formula	symmetry	functional	remark	formation energy [eV per atom]
PbHgZnTe3	I4mm	PBEsol+D3(BJ)	doubtful: it includes the strain energy of another functional's geometry	-0.08
GdScO3	P6_3/mmc	GGA-PBEsol	-	-3.59
Cd3Be5S4Se4	P3m1	r²SCAN	-	-0.83
Co2Pd2SbAs	P4mm	SevenNet-l3i5 (machine-learned potential)	-	-0.33
Hf3RuRh2	P4/mmm	AM05	doubtful: it includes the strain energy of another functional's geometry	-0.81
ZrRhAgSn	F-43m	LAK	-	-0.38
Cd2HgS3	Imm2	MACE-MPA-0 (machine-learned potential)	-	-0.47
CuCaAlSe3	Cm	SG4	-	-0.88
CdCuO2	I-42d	r2SCAN-L	doubtful: it includes the strain energy of another functional's geometry	-0.81
Ba2CuNi3P8	P-4m2	r²SCAN	-	-0.71
SrAg2Te2	I4/mmm	LDA	doubtful: it includes the strain energy of another functional's geometry	-0.62
LuHfIn	P4/nmm	SG4	-	-0.23